1. zinc telluride (ZnTe), Br_Te center: DD-RSH-CAM nearest-neighbour Br–Zn distance, charge state +1 2.68 angstrom, displacement of Br from the lattice site in charge state +1 0.03 angstrom, nearest-neighbour Br–Zn distance, charge state -1 2.50 angstrom, displacement of Br from the lattice site in charge state -1 0.80 angstrom